compound & space group & method & result \\
\hline
KNa$_2$AgO$_2$ & No. 139 & MACE-MPA-0 (machine-learned potential) & elastic constant C44 3.05 GPa; Poisson's ratio (Hill average) 0.371 \\
BaRu$_2$SiP & No. 107 & PET-OMat-S (machine-learned potential) & elastic constant C44 39.47 GPa; Poisson's ratio (Hill average) 0.233; longitudinal speed of sound in a polycrystal 4.660 km/s; transverse speed of sound in a polycrystal 2.750 km/s; elastic Debye temperature 330.8 K \\